Simulation summary

GGA-PBEsol gives BaFeRhP2 [I-4m2] a bulk modulus B of 99 GPa.